Calculations on a single B atom inserted into amorphous WSi2 (mean over cells, at the highest saddle of the easiest endless path) with DFT (r2SCAN) (remark: a learned potential made the glass) yield a distance from B to the nearest host atom of 2.00 angstrom and a Nc of B of 4.7.